Computed values

GGA-PBEsol run on TaS2, sheet (remark: without LO-TO splitting) finished: top optical phonon = 375 cm-1
MACE-MPA-0 (machine-learned potential) run on LiFe2ZnAs2 in P4mm, -1% uniaxial strain along [001] (remark: without LO-TO splitting) finished: top optical phonon = 400 cm-1